DFT results

crystal & space group & system & method & result & measured \\
\hline
bcc Fe & Im$\bar{3}$m, cubic & (110) surface, 11.8 Å film & PBE & vacuum work function 4.89 eV & work function 5.05 eV (bcc, single crystal, (110) face) \\
Na$_{2}$TaNbO$_{6}$ & R3, rhombohedral & - & MACE-MPA-0 (machine-learned potential) & formation enthalpy -2.70 eV atom⁻¹ & - \\
Au & - & thin film exposing the (111) face, about 7 Å thick, with Fe for the outermost Au & PBE & net magnetization 2.03 μB per atom & - \\
H$_{4}$NBr & P$\bar{4}$3m, cubic & (110) surface, 8.4 Å film & PBEsol & electron affinity 1.81 eV & - \\